Computed values

| Compound | System | Theory | Remark | Result |
|---|---|---|---|---|
| bare C54-TiSi2(001) | surface Ti atom (bonded to 7 Si, and to F of the adsorbate; 0.2 Å above the adsorbate-free surface's top heavy atom; one of 2 alike) beside reacted XeF2 (split into Xe (on Ti) and 2 × F (on Ti)), coverage 0.64 per nm² | PBEsol ΔSCF on r²SCAN+rVV10 geometries | its lab check passed, but had no case like this; the thin slab distorts; the surface is metastable, as it has a lower form; other products may be lower | Ti 2p3/2 CLS relative to the substrate component 1.06 eV |
| TiN(100) (clean surface) | surface Ti atom (bonded to 5 N, and to Cl of the adsorbate; 0.1 Å below the adsorbate-free surface's top heavy atom; one of 2 alike) beside the adsorbed product of the step HfCl3* → HfCl2* + Cl* (earlier: HfCl4 dissociates at its bond to Cl), surface coverage 0.86 nm⁻² | r²SCAN ΔSCF on r²SCAN+rVV10 geometries | its lab check passed, but had no case like this; the product may have lower forms | Ti 2p3/2 CLS relative to the substrate component 0.06 eV; ΔBE_initial(Ti 2p3/2) vs. substrate peak 0.12 eV; final-state contribution to the Ti 2p3/2 core-level shift relative to the substrate peak -0.06 eV |
| clean (111) surface of iridium | Ti atom (bonded to 4 Cl, and to 2 Ir of the surface) of intact adsorbed TiCl4, surface coverage 0.98 nm⁻² | r²SCAN ΔSCF on r²SCAN+rVV10 geometries | not checked against measurements; less sure for a transition metal in a compound | Ti 2p3/2 binding energy shift relative to Ti bonded to 4 Cl in gas-phase TiCl4, with the work function of the adsorbate-free surface added -4.11 eV; initial-state component of the Ti 2p3/2 XPS chemical shift with respect to Ti coordinated by 4 Cl in gaseous TiCl4, after addition of the adsorbate-free substrate's work function -0.76 eV; screening contribution to the Ti 2p3/2 binding energy shift with respect to Ti bound to 4 Cl in gaseous TiCl4, with the work function of the adsorbate-free surface added -3.35 eV |
| bare TiO2 rutile (110) surface | surface Ti atom (bonded to 5 O, and to O of the adsorbate; 1.2 Å below the adsorbate-free surface's top heavy atom) beside the adsorbed product of the step MoO2Cl2 → MoO2Cl* + Cl*, surface coverage 0.87 nm⁻² | PBEsol ΔSCF on r²SCAN+rVV10 geometries | its lab check passed, but had no case like this; the product may have lower forms; less sure for a transition metal in a compound | Ti 2p3/2 CLS relative to the substrate component 0.23 eV |
| amorphous SiO2 with a surface OH density of 4.1 nm⁻² | Ti atom (bonded to 4 O, and to O of the surface) of intact adsorbed Ti(OMe)4, surface coverage 0.69 nm⁻² | PBEsol ΔSCF on r²SCAN+rVV10 geometries | not checked against measurements; one small patch, and a learned potential made the glass; the surface is metastable, as it has a lower form; less sure for a transition metal in a compound | core-level Ti 2p3/2 binding-energy shift (relative to Ti bonded to 4 O in gaseous Ti(OMe)4) 0.59 eV |
| Ru(0001)-(2×2) with 0.25 ML of O in hcp sites | Ti atom (bonded to 4 N, and to O of the surface) of intact adsorbed Ti(NMe2)4, surface coverage 0.99 nm⁻² | PBEsol ΔSCF on r²SCAN+rVV10 geometries | not checked against measurements; less sure for a transition metal in a compound | core-level Ti 2p3/2 binding-energy shift (relative to Ti bonded to 4 N in gaseous Ti(NMe2)4, after adding the adsorbate-free surface's work function) 0.26 eV |
| amorphous InGaZnO4 with a surface OH density of 6.9 nm⁻² | Ti atom (bonded to 4 Cl, and to O of the surface) of intact adsorbed TiCl4, surface coverage 0.86 nm⁻² | PBEsol ΔSCF on r²SCAN+rVV10 geometries | not checked against measurements; one small patch, and a learned potential made the glass; the surface is metastable, as it has a lower form; a bond of the surface opens; less sure, as electrons probably drifted into a level that the hole pulls down; less sure for a transition metal in a compound | Ti 2p3/2 chemical shift referenced to the titanium atom bonded to 4 Cl in the free TiCl4 molecule -2.55 eV |
| hydroxylated α-Al2O3(0001) slab carrying 15.3 bridging OH groups per square nanometer of surface | Ti atom (bonded to 4 O, and to O of the surface) of intact adsorbed Ti(OiPr)4, surface coverage 0.73 nm⁻² | HSE06 ΔSCF on r²SCAN+rVV10 geometries | not checked against measurements; less sure, as electrons probably drifted into a level that the hole pulls down; less sure for a transition metal in a compound | core-level Ti 2p3/2 binding-energy shift (relative to Ti bonded to 4 O in gaseous Ti(OiPr)4) -0.23 eV |
| gaseous tetrakis(dimethylamido)titanium (Ti(NMe2)4) | Ti atom (bonded to 4 N), free molecule | HSE06 ΔSCF on r²SCAN+rVV10 geometries | less sure for a transition metal in a compound | Ti 2p3/2 chemical shift referenced to the titanium atom bonded to 4 Cl in the free TiCl4 molecule -4.39 eV |
| RuAl(110) (clean surface) | Ti atom (in Cl3Ti; bonded to 3 Cl, and to Ru and 2 Al of the surface) of reacted TiCl4 (split into Cl3Ti (on Al and Ru) and Cl (on Al and Ru)), surface coverage 1.00 nm⁻² | r²SCAN ΔSCF on r²SCAN+rVV10 geometries | not checked against measurements; other products may be lower; less sure for a transition metal in a compound | Ti 2p3/2 binding energy shift relative to Ti bonded to 4 Cl in gas-phase TiCl4, with the work function of the adsorbate-free surface added -5.52 eV; initial-state component of the Ti 2p3/2 XPS chemical shift with respect to Ti coordinated by 4 Cl in gaseous TiCl4, after addition of the adsorbate-free substrate's work function -2.05 eV; screening contribution to the Ti 2p3/2 binding energy shift with respect to Ti bound to 4 Cl in gaseous TiCl4, with the work function of the adsorbate-free surface added -3.47 eV |
| gaseous dichlorobis(cyclopentadienyl)titanium (TiCp2Cl2) | Ti atom (bonded to 2 Cl and 10 C), free molecule | r²SCAN ΔSCF on r²SCAN+rVV10 geometries | less sure for a transition metal in a compound | Ti 2p3/2 chemical shift referenced to the titanium atom bonded to 4 Cl in the free TiCl4 molecule -2.55 eV; initial-state part of BE(Ti 2p3/2) − BE(2p3/2 of Ti bonded to 4 Cl in TiCl4 gas) -1.68 eV; final-state contribution to the Ti 2p3/2 core-level shift relative to Ti bonded to 4 Cl in gas-phase TiCl4 -0.87 eV |
| bare monoclinic HfO2(001) | Ti atom (in Cl3Ti; bonded to 3 Cl, and to 2 O of the surface) of reacted TiCl4 (split into Cl3Ti (on Hf and O) and Cl (on Hf)), coverage 0.95 per nm² | r²SCAN ΔSCF on r²SCAN+rVV10 geometries | not checked against measurements; the surface is metastable, as it has a lower form; other products may be lower; less sure, as electrons probably drifted into a level that the hole pulls down; less sure for a transition metal in a compound | Ti 2p3/2 chemical shift referenced to the titanium atom bonded to 4 Cl in the free TiCl4 molecule -1.63 eV; final-state contribution to the Ti 2p3/2 core-level shift relative to Ti bonded to 4 Cl in gas-phase TiCl4 -1.22 eV |
| gaseous (cyclopentadienyl)trimethoxotitanium (TiCp(OMe)3) | Ti atom (bonded to 3 O and 5 C), isolated molecule | r²SCAN ΔSCF on r²SCAN+rVV10 geometries | less sure for a transition metal in a compound | Ti 2p3/2 chemical shift referenced to the titanium atom bonded to 4 Cl in the free TiCl4 molecule -2.82 eV; initial-state part of BE(Ti 2p3/2) − BE(2p3/2 of Ti bonded to 4 Cl in TiCl4 gas) -2.61 eV; final-state contribution to the Ti 2p3/2 core-level shift relative to Ti bonded to 4 Cl in gas-phase TiCl4 -0.21 eV |
| bare Mo(110) | Ti atom (in ClTi; bonded to Cl, and to 4 Mo of the surface) of the adsorbed product of the step TiCl2* → TiCl* + Cl* (earlier: TiCl4 dissociates at its bond to Cl, then the fragment gives Cl to the face), coverage 0.89 per nm² | RPBE ΔSCF on r²SCAN+rVV10 geometries | not checked against measurements; the product may have lower forms; less sure for a transition metal in a compound | Ti 2p3/2 binding energy shift relative to Ti bonded to 4 Cl in gas-phase TiCl4, with the work function of the adsorbate-free surface added -6.29 eV |
| gaseous tetraethoxotitanium (Ti(OEt)4) | Ti atom (bonded to 4 O), free molecule | PBEsol ΔSCF on r²SCAN+rVV10 geometries | less sure for a transition metal in a compound | Ti 2p3/2 chemical shift referenced to the titanium atom bonded to 4 Cl in the free TiCl4 molecule -2.43 eV |